We ran r2SCAN+rVV10//rev-vdW-DF2 on NH₂ coadsorbed with EtCp on Ir(211) (EtCp preadsorbed at 1.6 nm⁻²) (periodic surface cell of 1.82 square nanometres) (remark: the same calculation in rev-vdW-DF2 missed its lab check on clean surfaces) and found that its ΔEf [NH₃(g)/H₂(g) reference] is -1.23 eV.